| formula | space group | system | theory | remark | result |
|---|---|---|---|---|---|
| O3 Si1 Zn1 | C2/m | +2% [010] uniaxial strain | DFT-PBE | - | longest distance from Zn to its first shell of neighbours 2.032 Å; mean transverse strain -0.386 % |
| Au8 O3 S1 | P-42m | biaxially strained by +0.8% in the (001) plane | PW91 | - | hole mass (harmonic mean over directions) 0.269 m_e |
| Ca1 Li1 Sn1 | P-6m2 | - | PET-OMat-S (machine-learned potential) | - | formation energy -0.56 eV per atom |
| ordered Zr0.5Ti0.5O2 | I-4m2 | -1.5% [001] uniaxial strain | rigid-ion Morse (force field) | - | lowest optical phonon at the zone centre (negative if imaginary) 208.7 cm⁻¹ |
| Mg3ZnO4 | Cmmm | -3% biaxial strain in the (001) plane, other dimensions held | MACE-MPA-0 (machine-learned potential) | without LO-TO splitting | highest zone-center phonon 580 cm⁻¹ |
| RuIrCuAg | P4mm | - | SevenNet-l3i5 (machine-learned potential) | - | shear modulus (Hill average) 64.67 GPa; Young's modulus (Hill average) 174.5 GPa; elastic constant C11 324.5 GPa; elastic constant C12 122.0 GPa; elastic constant C13 157.6 GPa; elastic constant C33 227.8 GPa |
| Br2 F2 Li1 Sb1 | P4mm | - | revPBE+D3(BJ) | - | electron effective mass 0.30 electron masses |
| Al2 O6 Sc1 Y1 | R3 | - | MACE-MPA-0 (machine-learned potential) | - | elastic constant C44 94.16 GPa; Poisson's ratio (Hill average) 0.250; longitudinal speed of sound in a polycrystal 7.926 km/s; transverse speed of sound in a polycrystal 4.579 km/s; elastic Debye temperature 695.7 K |
| Ge1 Ni2 Pt2 Si3 | Pm | biaxially strained by +0.8% in the (100) plane | DFT-PBE | doubtful | energy relative to the unstrained cell 1.405 meV/atom |
| In2 Te3 | - | freestanding sheet | DFT-PBE | - | work function 5.40 eV |
| Nb1 O4 Y1 | I-4m2 | [110] axis strained by +2%, remaining dimensions unchanged | DFT-PBEsol | doubtful | electron effective mass 0.47 electron masses |
| Ge2 Hf3 | P4/mbm | biaxially strained by -3% in the (110) plane | DFT (r2SCAN) | - | strain normal to the (110) plane 2.368 % |